Calculated properties

| Crystal | System | Theory | Remark | Isotropic part of the ⁷⁵As hyperfine interaction [MHz] | ⁷⁵As dipolar hyperfine coupling A$_{dip}$ (A∥ = A$_{iso}$ + 2A_dip) [MHz] |
|---|---|---|---|---|---|
| ZB GaAs | Si$_{\mathrm{As}}$-Si$_{\mathrm{As}}$ pair, charge -1, spin 1/2, about C2v symmetry, nucleus: As with 4 Ga at 2.45 to 2.49 Å, 4.01 Å from the atom with the most spin, mean of 2 alike | r2SCAN on HSE06 geometries | probably depends on the cell's size; the isotropic part lacks core polarization; in a test radical the isotropic part was over 25% off the all-electron value | 25.0 | 18.0 |